Computed values

Within r2SCAN, Li on Zn's site in MgZn3Se4 [P-43m] (an ordered alloy) is found to have a Bader charge of the Li atom (defect charge -1) of 0.88 e. A lithium substitutional on aluminum (Li<sub>Al</sub>) in YAG (YAG) (24d Wyckoff site with 4 oxygen neighbors, average site–O distance 1.77 Å) was studied in r2SCAN (remark: this charge state isn't settled), where its Bader charge of the Li atom (defect charge +2) equals 0.88 e, its Bader charge of the Li atom (defect charge +1) equals 0.88 e and its Bader charge of the Li atom (defect charge -2) equals 0.88 e.